Simulation summary

HfAl (Cmcm), N–vacancy defect pair (N(i)–Va(Al)), in a hole beside the vacant site by DFT-r2SCAN (remark: not checked against measurements) → formation energy relative to that of off-center N on Al's site -0.41 eV